Simulation summary

We ran r²SCAN+U on KCuGaF6 [Pnma] and found that its maximum spin moment within an atomic sphere is 0.81 Bohr magnetons and its energy of the most stable non-altermagnetic spin configuration with respect to the most stable altermagnetic one is 0.0 meV per magnetic atom.

When TiRh2Cu [P4/mmm] is calculated with DFT (r2SCAN), the principal component of the electric field gradient at the titanium site is -0.95 ×10²¹ V/m², the asymmetry parameter of the electric field gradient at Ti is 0.00, the magnitude of C_Q(Ti) is 5.65 MHz, the highest-frequency Ti NQR line is 1.21 MHz, the principal component of the electric field gradient at the rhodium site is -7.05 ×10²¹ V/m² and the asymmetry parameter of the electric field gradient at Rh is 0.00.